First-principles data

| formula | space group | system | functional | remark | result |
|---|---|---|---|---|---|
| Sc5Ge2S3 | I4/mmm | (001) surface | r2SCAN meta-GGA | on (001), next to Sc | Ea(H2(g) dissociative adsorption, r2SCAN) 1.89 eV; H2 dissociation barrier relative to the adsorbed molecule at the r2SCAN level 1.99 eV; transition-state energy ETS for dissociative adsorption of H2 (r²SCAN) 1.89 eV; adsorption energy ΔE_ads of H2 dissociated into neighboring fragments, calculated with r2SCAN 1.69 eV |
| Ba4Na3SiO | I4/mcm, #140 | - | HSE06 hybrid DFT | - | calculated band gap Eg 0.0 eV |
| lead rhodium sulfide (Pb15RhS32) | C2, #5 | - | HSE06 hybrid DFT | - | density ρ 6.16 g/cm^3 |
| Ni-Pt-Zn compound NiPtZn2 | P4/mmm, #123 | point defect V_Ni× | r2SCAN meta-GGA | - | total magnetic moment change ΔM upon vacancy formation 0.00 μ_B |
| Ni6GeSe2 | P-62m, #189 | - | HSE06 hybrid DFT | - | formation energy per atom -0.3 eV per atom |
| Hf15Ti4C16As4 | P-3m1 | - | r²SCAN+rVV10 | - | volume per atom 13 Å3/atom |
| titanium nickel antimonide (Ti6NiSb6) | P31m, #157 | spin-restricted | r2SCAN meta-GGA | - | density ρ 6.63 g/cm^3; cohesive energy per atom 4.25 eV per atom; DOS at the Fermi level 0.636 per eV per atom |
| strontium niobium oxide (SrNb2O4) | Pmmn, #59 | - | r2SCAN meta-GGA | - | bulk modulus K 159 GPa |
| RhV3O9 | P63/mmc | - | r2SCAN meta-GGA | - | formation energy per atom -2.2 eV per atom |
| InGa5O6H6F12 | P-1, #2 | spin-restricted | r2SCAN meta-GGA | - | density ρ 4.39 g/cm^3; cohesive energy per atom 4.15 eV per atom |
| molybdenum gallium carbide (Mo3Ga2C) | P4132, #213 | - | r2SCAN meta-GGA | - | volume per atom 13 Å3/atom |
| Sr11Si4O19 | I-4m2 | - | HSE06 hybrid DFT | - | calculated band gap Eg 3.8 eV |